1. ThCu2P2 (P-3m1), (11-20) surface, 5.9 Å film: r2SCAN calculated electronic band gap 0.23 eV
2. Fe8Ga (I4/mmm, #139), neutral Fe vacancy (VFe) (8-fold site), supercell of 27 atoms: PBEsol+DMFT maximum PM-phase persistent d-shell moment 2.204 μ_B, max. instantaneous d moment 2.594 μ_B
3. ScNiAl2 (Cmcm, #63), (001) surface, 16.6 Å slab: r²SCAN+rVV10 N(E) within ~0.2 eV of EF 0.470 states/eV per atom
4. Hf3Rh2CuGaAl2 (Amm2, #38), (010) surface, 12.4 Å slab: r²SCAN+SOC N(E) within ~0.2 eV of EF 0.522 states/eV per atom
5. ordered Ga0.5Al0.5N (Pca21, #29), (100) surface, 5.4 Å slab: PBEsol CBM depth below vacuum 3.50 eV
6. SrScAgTe2Se (Cmc21): r2SCAN volume 28.0 A^3/atom
7. Y6SbP2S3 (C2/m, #12), P-site Te (TeP), x_Te = 25%: v2-sregTM N(E) within ~0.4 eV of EF 0.352 states/eV per atom
8. plumbous iodide (P3m1, #156), isolated sheet, 3L: r²SCAN+rVV10 energy of cleavage 0.19 J/m2
9. RaPdO3 (P63mc, #186), Pd-site Ag (AgPd), 1 in every 6 substituted: HSE06 total spin magnetic moment of the cell 1 μ_B, largest local spin magnetic moment μ_spin 0.250 μ_B
10. BaAgBi (P63/mmc, #194), (11-20) surface, 9.8 Å slab: PBEsol γ_surf 0.68 J/m2
11. Pd2Rh2Ni (Cm): r2SCAN calculated electronic band gap 0.00 eV
12. CdZnGeO4 (Imma, #74), Zn-site Hg (HgZn), 1 in every 4 substituted: DD-RSH-CAM calculated largest spacing between adjacent energy levels near the Fermi level 3.071 eV, calculated E_LUMO − E_HOMO 3.071 eV
13. Ir2CuZn (P4mm, #99), neutral Cu vacancy (VCu), relative to the pure elements, supercell of 32 atoms: r2SCAN defect formation energy 1.08 eV
14. PbSn2HgTe4 (P2/m, #10): HSE06 N(E) within ~0.4 eV of EF 0.256 states/eV per atom
15. AuInTe2 (Pccm, #49), isolated sheet, layer count 1: HSE06+D3 mean NN distance 2.642 Å, thickness excluding van der Waals radii 3.239 Å, cell length a 6.909 Å, b lattice parameter 7.242 Å
16. Mg2AgInSe4 (Cm), (010) surface, 10.6 Å film: HISS E_vac − E_VBM 6.33 eV